OH-terminated α-quartz SiO2(0001) (9.7 geminal OH per nm²) after uptake of 1.4 HF per nm², reaction HF(g) → HF(surface, split or whole), in-plane supercell area: 1.44 nm2 by RPA@PBEsol//r2SCAN+rVV10 (remark: not checked against measurements) -> mean reaction energy between zero coverage and this coverage -0.64 eV
Cl adsorbed on clean AlN(10-10), coverage 4.3 nm⁻², reaction HCl(g) → Cl(surface) + 1/2 H2(g), in-plane supercell area: 0.93 nm2 by rev-vdW-DF2//r2SCAN+rVV10 (remark: not checked against measurements; a rebuilt layer, which a real surface needn't reach) -> mean reaction energy between zero coverage and this coverage -1.01 eV
rearranged configuration of a-Si3N4 with surface NH2 and NH after F-for-NH2 substitution at 3.4 nm⁻², reaction NH2(surface) + HF(g) → F(surface) + NH3(g), in-plane supercell area: 1.16 nm2 by rev-vdW-DF2//r2SCAN+rVV10 (remark: not checked against measurements; its edge-sharing tetrahedra may be unusually reactive; one patch of a glass that a learned potential made) -> mean reaction energy between zero coverage and this coverage -0.82 eV, ΔEr averaged over the coverage interval starting at 2.6 nm⁻² and ending at this coverage -0.55 eV
initially bare Al(100), after adsorbing 3.1 Cl per nm², reaction Cl(g) → Cl(surface), 1.27 nm² cell by RPBE//r2SCAN+rVV10 (remark: r2SCAN+rVV10 missed its lab check; a rebuilt layer, which a real surface needn't reach) -> mean reaction energy between zero coverage and this coverage -3.25 eV
pristine monoclinic HfO2(-111) slab after swapping 1.5 O atoms per nm² for 2 F atoms each, reaction O(surface) + 2 HF(g) → 2 F(surface) + H2O(g), in-plane supercell area: 1.31 nm2 by r2SCAN+rVV10 (remark: not checked against measurements) -> mean reaction energy between zero coverage and this coverage -2.63 eV, ΔEr averaged over the coverage interval starting at 0.8 nm⁻² and ending at this coverage -2.56 eV
4H-SiC(0001), with one H on each top Si atom, after adsorbing 6.1 HF per nm², reaction HF(g) → HF(surface, split or whole), in-plane supercell area: 0.98 nm2 by rev-vdW-DF2//r2SCAN+rVV10 (remark: r2SCAN+rVV10 missed its lab check on metals; a rebuilt layer, which a real surface needn't reach; on the hexagonally stacked one of this polytype's two terraces) -> mean reaction energy between zero coverage and this coverage -0.84 eV, ΔEr averaged over the coverage interval starting at 4.1 nm⁻² and ending at this coverage -0.69 eV
germanium (100) surface, initially bare with p(2×2) buckled dimers, with 3.1 × 10¹⁴ N atoms/cm² adsorbed, reaction NH3(g) → N(surface) + 3/2 H2(g), in-plane supercell area: 1.28 nm2 by HSE06//r2SCAN+rVV10 (remark: r2SCAN+rVV10 missed its lab check on metals; a rebuilt layer, which a real surface needn't reach) -> mean reaction energy between zero coverage and this coverage 1.44 eV
initially clean Mo(100) after adsorption of 15.2 Cl atoms per nm², reaction 1/2 Cl2(g) → Cl(surface), in-plane supercell area: 0.79 nm2 by RPBE//r2SCAN+rVV10 (remark: r2SCAN+rVV10 missed its lab check; a rebuilt layer, which a real surface needn't reach; r2SCAN+rVV10's magnetism here may be an artefact) -> mean reaction energy between zero coverage and this coverage -1.71 eV, ΔEr averaged over the coverage interval starting at 10.1 nm⁻² and ending at this coverage -0.57 eV
initially clean Cu(111) after adsorption of 4.6 S atoms per nm², reaction 1/2 S2(g) → S(surface), in-plane supercell area: 0.66 nm2 by r2SCAN+rVV10 (remark: this method missed its lab check) -> mean reaction energy between zero coverage and this coverage -2.28 eV, ΔEr averaged over the coverage interval starting at 1.5 nm⁻² and ending at this coverage -2.27 eV
fluorinated α-Al2O3(0001), with 15.3 bridging F per nm², after replacing 2.9 O per nm² by 2 F each, reaction O(surface) + 2 HF(g) → 2 F(surface) + H2O(g), 1.37 nm² cell by HSE06//r2SCAN+rVV10 (remark: not checked against measurements; a rebuilt layer, which a real surface needn't reach) -> mean reaction energy between zero coverage and this coverage -0.43 eV, ΔEr averaged over the coverage interval starting at 2.2 nm⁻² and ending at this coverage -0.16 eV
hydroxylated rutile SnO2(110), with 4.7 terminal OH and 4.7 bridging OH per nm², after adsorbing 3.1 HCl per nm², reaction HCl(g) → HCl(surface, split or whole), in-plane supercell area: 1.29 nm2 by r2SCAN+rVV10 (remark: not checked against measurements; sensitive to the slab's thickness) -> mean reaction energy between zero coverage and this coverage -1.09 eV, ΔEr averaged over the coverage interval starting at 1.6 nm⁻² and ending at this coverage -1.00 eV
initially bare bixbyite Y2O3(111), after adsorbing 4.6 HF per nm², reaction HF(g) → HF(surface, split or whole), 1.94 nm² cell by HSE06//r2SCAN+rVV10 (remark: not checked against measurements; a rebuilt layer, which a real surface needn't reach) -> mean reaction energy between zero coverage and this coverage -2.26 eV, ΔEr averaged over the coverage interval starting at 3.1 nm⁻² and ending at this coverage -2.03 eV
Cl-terminated Si0.5Ge0.5(100)-(2×1) (one Cl per dimer atom) after adsorption of 1.6 O atoms/nm², reaction H2O(g) → O(surface) + H2(g), in-plane supercell area: 1.23 nm2 by RPBE//r2SCAN+rVV10 (remark: r2SCAN+rVV10 missed its lab check on metals; a rebuilt layer, which a real surface needn't reach; one random arrangement of the alloy) -> mean reaction energy between zero coverage and this coverage -0.63 eV
OH-terminated a-Ta2O5 with 0.8 HF/nm² adsorbed (rearranged structure), reaction HF(g) → HF(surface, split or whole), in-plane supercell area: 1.27 nm2 by RPBE//r2SCAN+rVV10 (remark: not checked against measurements; one patch of a glass that a learned potential made) -> mean reaction energy between zero coverage and this coverage -0.79 eV
fluorinated bixbyite In2O3(111) slab with 3.4 F_bridge per nm² plus 2.3 adsorbed HF per nm², reaction HF(g) → HF(surface, split or whole), in-plane supercell area: 1.78 nm2 by RPBE//r2SCAN+rVV10 (remark: not checked against measurements; a rebuilt layer, which a real surface needn't reach) -> mean reaction energy between zero coverage and this coverage -0.59 eV, ΔEr averaged over the coverage interval starting at 1.1 nm⁻² and ending at this coverage -0.63 eV
initially bare TiN(111), ending in Ti, after replacing 3.2 N per nm² by 3 Cl each, reaction N(surface) + 3/2 Cl2(g) → 3 Cl(surface) + 1/2 N2(g), in-plane supercell area: 0.93 nm2 by rev-vdW-DF2//r2SCAN+rVV10 (remark: not checked against measurements; its electronic state is in doubt; r2SCAN+rVV10's magnetism here may be an artefact) -> mean reaction energy between zero coverage and this coverage -7.38 eV